Simulation summary

Crystal; Symmetry; Case; measured; Method; Result
ordered Ta0.5Nb0.5Mo; Fm-3m, no. 225; at the lattice parameters of TaWMo2; -; r²SCAN; "C44 71.92 GPa; orientationally averaged unscreened plasma frequency 8.364 eV; directionally averaged resistivity–mean free path product 6.585 10⁻¹⁶ Ω m²; polycrystalline Poisson's ratio ν (Hill average) 0.343; longitudinal acoustic velocity (polycrystalline average) 5.671 km/s; shear sound speed (polycrystalline) 2.774 km/s"
MgSiO3 ilmenite; -; -; C44 106 GPa (ilmenite, single crystal), Poisson's ratio 0.24 (akimotoite), longitudinal speed of sound 10.1 km/s (akimotoite), transverse speed of sound 5.9 km/s (ilmenite, 298 K, isotropic aggregate (VRH)), Debye temperature 943 K (ilmenite, 298 K, from elastic constants, from room-temperature elastic moduli); GGA-PBEsol; "C44 102.8 GPa; largest normal-mode wavenumber at the simulation cell's Brillouin-zone center 776.0 1/cm; polycrystalline Poisson's ratio ν (Hill average) 0.242; longitudinal acoustic velocity (polycrystalline average) 9.901 km/s; shear sound speed (polycrystalline) 5.773 km/s; θD^el 922.2 K"